Computed values

| crystal | symmetry | case | measured | functional | formation energy per atom [eV/atom] |
|---|---|---|---|---|---|
| NbFeAl | Imma | - | - | DFT-r2SCAN | -0.31 |
| As6S5 | P1 | no spin | - | r²SCAN+rVV10 | -0.12 |
| Cu24Ge7Sb | Imm2 | - | - | DFT-r2SCAN | 0.03 |
| chalcopyrite BeGeP2 | - | - | - | DFT-r2SCAN | -0.34 |
| Cs2Cd3S4 | C222 | - | - | DFT-r2SCAN | -1.02 |
| Cs6Li5AlAs2Te2Se2 | Pccm | - | - | r²SCAN+rVV10 | -1.15 |
| LiGdHg7Zn7Se8S8 | Cm | - | - | r²SCAN+rVV10 | -0.67 |
| NiSO4 | Cmcm | - | formation enthalpy -1.508 eV/atom (298.15 K) | DFT-r2SCAN | -1.41 |
| Al4V7O16 | R-3m | - | - | DFT-r2SCAN | -2.84 |
| Lu2GaAlO6 | P2_1/c | - | - | DFT-HSE06 | -3.11 |
| RbReO3 | Cmmm | - | - | r²SCANh | -1.76 |
| CsZr2Ti4GaSi9Te2 | P-4m2 | - | - | r²SCAN+rVV10 | -0.71 |